Calculated properties

| Formula | Space group | Case | Functional | Remark | Result |
|---|---|---|---|---|---|
| diamond-cubic Ge | - | C_Ge-As_Ge associate, net spin 1 μB at charge 0 and 0 μB at charge -1 | HSE06 | the pair isn't bound at some charges; such values missed their lab check | emission width at 0 K (hole capture at charge -1) 0.13 eV |
| diamond cubic Si | Fd-3m | As on Si's site next to interstitial Si, net spin 1 μB at charge +2 and 0 μB at charge +1, in a metastable form at charge +1 | DD-r2SCAN | one charge is never the lowest (negative U); it has rearranged away from the named sites; the pair isn't bound at some charges; such values missed their lab check | emission width at 0 K (electron capture at charge +2) 0.12 eV |
| ordered Hf₀.₅Zr₀.₅O₂ | Pc, #7 | Hᵢ-Ta_Hf associate, net spin 0 μB at charge 0 and 1 μB at charge -1, in a metastable form at charge -1 | HISS | the host also self-traps holes; such values missed their lab check | emission width at 0 K (hole capture at charge -1) 0.57 eV |
| rutile TiO₂ | P4₂/mnm, #136 | point defect Os_Ti, net spin 1 μB at charge -1 and 0 μB at charge -2 | HISS | the spin is unsure; a lower electronic state was found; depends on the cell's size; the host also self-traps holes; such values missed their lab check | emission width at 0 K (hole capture at charge -2) 0.44 eV |
| wurtzite GaN | P63mc | Li on Ga's site next to Zn on Ga's site, net spin 2 μB at charge +1 and 1 μB at charge 0 | DD-r2SCAN | such values missed their lab check | emission width at 0 K (electron capture at charge +1) 0.52 eV |
| β-Ga₂O₃ | - | point defect Se_O, on the O site with 3 Ga neighbours at a mean 1.91 Å, net spin 1 μB at charge +1 and 0 μB at charge 0 | HISS | one charge is never the lowest (negative U); the host also self-traps holes; such values missed their lab check | emission width at 0 K (hole capture at charge 0) 0.47 eV |
| 4H-SiC | - | P_Si-C_Si associate, on the quasi-cubic site of Si and the quasi-cubic site of Si, net spin 1 μB at charge 0 and 0 μB at charge -1 | r²SCAN | one charge is never the lowest (negative U); such values missed their lab check | emission width at 0 K (hole capture at charge -1) 0.61 eV |
| monoclinic HfO₂ | - | V_O-W_Hf associate, on the O site with 3 Hf neighbours at a mean 2.08 Å, net spin 2 μB at charge +2 and 1 μB at charge +1, in a metastable form at charge +2 and +1 | r²SCAN | the host also self-traps holes; such values missed their lab check | emission width at 0 K (hole capture at charge +1) 0.46 eV |
| C | Fd3̄m, #227 | V_C-N_C associate, net spin 1 μB at charge 0 and 2 μB at charge -1 | r²SCAN | may be a broken-symmetry spin state; such values missed their lab check | emission width at 0 K (electron capture at charge 0) 0.20 eV; emission width at 0 K (hole capture at charge -1) 0.22 eV |
| Si₂N₂O | Cmc2₁, #36 | point defect Ti_Si, net spin 1 μB at charge -1 and 2 μB at charge -2 | HISS | one charge is never the lowest (negative U); such values missed their lab check | emission width at 0 K (hole capture at charge -2) 0.61 eV |
| 2H-AlN | - | point defect Sb_N, net spin 0 μB at charge +6 and 1 μB at charge +5 | r²SCAN | one charge is never the lowest (negative U); an unsure charge correction; such values missed their lab check | emission width at 0 K (electron capture at charge +6) 0.52 eV |
| β-Si₃N₄ | - | Si_N-B_Si associate, on the N site with 3 Si neighbours at a mean 1.73 Å, net spin 1 μB at charge -1 and 0 μB at charge -2, in a metastable form at charge -2 | r²SCAN | one charge is never the lowest (negative U); the same atoms are lower as another defect; such values missed their lab check | emission width at 0 K (hole capture at charge -2) 0.57 eV |
| cubic Y₂O₃ | - | point defect Bi_Y, on the Y site with 6 O neighbours at a mean 2.28 Å, net spin 1 μB at charge -3 and 0 μB at charge -4 | HISS | one charge is never the lowest (negative U); it has rearranged away from the named sites; the same atoms are lower as another defect; the host also self-traps holes; such values missed their lab check | emission width at 0 K (hole capture at charge -4) 0.46 eV |